First-principles data

r2SCAN+U+rVV10 gives a (001)-oriented surface of α-vanadyl sulfate an ionization potential of 6.76 eV.

r2SCAN gives a (011̄2)-oriented surface of Pb₃Ge₂Se₆ in #167 an ionization potential of 5.85 eV.

r2SCAN+rVV10 predicts that a (101)-oriented surface of actinium oxide in #11 has an ionization potential of 4.87 eV.

r2SCAN+rVV10 gives a (010)-oriented surface of ordered W₀.₅Mo₀.₅Te₂ in #59 an ionization potential of 4.95 eV.

r2SCAN+rVV10 predicts that a (121)-oriented surface of lanthanum rhenium oxide (La₂ReO₅) in #87 has an ionization potential of 4.79 eV.

r2SCAN gives the (101) surface of Y3NbO7 in C2221 an ionization potential of 6.41 eV.

r2SCAN predicts that a (120)-oriented surface of Mg₆GeO₈ in #63 has an ionization potential of 5.64 eV.

r2SCAN predicts that a (21̄1̄2)-oriented surface of Sc₇As₃S₆ in #162 has an ionization potential of 4.75 eV.

r2SCAN+U gives a (010)-oriented surface of lanthanum copper oxide (La₂Cu₂O₅) in #55 an ionization potential of 4.99 eV.

r2SCAN predicts that a (011̄2)-oriented surface of KTiO(OH)₃ in #167 has an ionization potential of 6.03 eV.

r2SCAN gives the (10-14) surface of LiAgCl2 in R-3m an ionization potential of 6.27 eV.

r2SCAN predicts that a (010)-oriented surface of zirconium tin oxide (ZrSn₃O₈) in #31 has an ionization potential of 7.94 eV.